Calculated properties

When LaNbS4 (I4/mcm, No. 140) is calculated with r²SCAN+rVV10, the calculated band-gap energy is 0.81 eV.

Experiment gives O2Si (phase not stated) a band gap of 9.0 eV (indirect). When O2Si (P2/m, No. 10) is calculated with r2SCAN meta-GGA, the calculated band-gap energy is 6.60 eV.

We ran r2SCAN meta-GGA on Mo2O6Sr (Pbcn, No. 60) and found that its calculated band-gap energy is 0.56 eV.

We ran r2SCAN meta-GGA on Cr3H12K2Na (C2/c, No. 15) and found that its calculated band-gap energy is 2.12 eV.

We ran r²SCAN+U on La9Ni5O19 (Fmm2, No. 42) and found that its calculated band-gap energy is 0.41 eV.

We ran HSE06 hybrid DFT on Ca2Li3O6Sb (C2/m, No. 12) and found that its calculated band-gap energy is 5.03 eV.

We ran r²SCAN+rVV10 on Bi2Pt3S6 (P-3m1, No. 164) and found that its calculated band-gap energy is 0.44 eV.

We ran r2SCAN meta-GGA on Cr2N6Th3 (I4/mmm, No. 139) and found that its calculated band-gap energy is 0.00 eV.

We ran r2SCAN meta-GGA on LiO6SbW (Pbcn, No. 60) and found that its calculated band-gap energy is 3.27 eV.

We ran r2SCAN meta-GGA on Nb5O7 (Pmm2) and found that its calculated band-gap energy is 0.00 eV.

We ran an optimally tuned hybrid with spin-orbit coupling on spinel MgTe4Y2 and found that its calculated band-gap energy is 1.55 eV.

We ran DD-r²SCANH with spin-orbit coupling on I4InLi (P21/c, No. 14) and found that its calculated band-gap energy is 3.79 eV.

When Nb3InBi (P4/nmm) is calculated with r²SCAN+rVV10, the calculated band-gap energy is 0.00 eV.

When Cd3IrO6 (R-3) is calculated with HSE06 hybrid DFT, the calculated band-gap energy is 1.60 eV.

We ran HSE06 hybrid DFT on Ba3Ti2O7 (Fmm2) and found that its calculated band-gap energy is 3.87 eV.

We ran HSE06 hybrid DFT on F2O3Si2 (P321, No. 150) and found that its calculated band-gap energy is 8.26 eV.

We ran r2SCAN meta-GGA on GaMn2Sn (P4/mmm, No. 123) and found that its calculated band-gap energy is 0.00 eV.

When BiCl8Sb (P21/c, No. 14) is calculated with HSE06 hybrid DFT, the calculated band-gap energy is 2.70 eV.

We ran HSE06 hybrid DFT on FeNb5O14 (P1) and found that its calculated band-gap energy is 3.40 eV.

We ran r2SCAN meta-GGA on AlMo4N5 (P63/mmc) and found that its calculated band-gap energy is 0.00 eV.

We ran optB86b-vdW on C2F4 (P21/c) and found that its calculated band-gap energy is 4.87 eV.

When F18H3Li2NaTi3 (P1, No. 1) is calculated with HSE06 hybrid DFT, the calculated band-gap energy is 6.70 eV.

When PtZr (Cmcm) is measured, the band gap is 0 eV (a metal, no gap). When alpha-PtZr is calculated with r2SCAN meta-GGA, the calculated band-gap energy is 0.00 eV.

When CuO2Pb (Imma, No. 74) is calculated with HSE06 hybrid DFT, the calculated band-gap energy is 2.06 eV.